the aqueous cleavage of the Si-H bond of SiF3-H by F⁻ with NH4⁺, 3 further explicit waters, etchant at 1 mol/L, its parts already together, associative path; DLPNO-CCSD(T)/CBS//B3LYP-D4 plus ωB97M-V/SMD solvation (remark: this method missed its lab check); Gibbs energy of the reactant complex relative to the separated reactants (25 °C): 32.0 kJ/mol; Gibbs energy of the first intermediate relative to the separated reactants (adduct, 25 °C): -26.7 kJ/mol; Gibbs energy of the second transition state relative to the separated reactants (Si-O forms, 25 °C): -7.9 kJ/mol; Gibbs energy of the second intermediate relative to the separated reactants (adduct, 25 °C): -8.9 kJ/mol; Gibbs energy of the third transition state relative to the separated reactants (Si-H breaks and 3 H transfers, 25 °C): 51.7 kJ/mol; Gibbs energy of the product complex relative to the separated reactants (25 °C): -116.1 kJ/mol
amorphous multicomponent oxide with In, Ga and Zn cations in a mole ratio of 3:1:1, O atom (bonded to 3 In and 1 Ga at 1.89 to 2.35 Å), defect-free, quenched sample 7; r²SCAN with semicore states (remark: such values missed their lab check; a learned potential made the glass); quadrupole coupling C_Q of ¹⁷O: -1.96 MHz
SiH3Cl on the Si-terminated (110) surface of Mo3Si precovered with 7.4 Br/nm², 1.35 nm² cell; optB88-vdW//rev-vdW-DF2 (remark: a rough estimate, and no saddle); energy to press the molecule through the layer, relative to the gas: 0.72 eV
AlN (P63mc), cleavage through a sheet of Si on N sites in the (10-10) plane, wurtzite structure, 1.62 Si per nm² or 1 per 4 primitive cells of the plane, neutral cell, cut between atomic planes 1.79 Å apart, with Al and N outermost on both sides; r²SCAN+rVV10 on r²SCAN geometries (remark: not checked against measurements; may depend on the slab's thickness); change in the relaxed work of separation per Si atom (its segregation energy from the crystal to the new surface, negative if it embrittles): -5.15 eV; relative change in the relaxed work of separation (from the pure crystal's): -25.5 %; relaxed work of separation (both faces together): 3.90 J/m²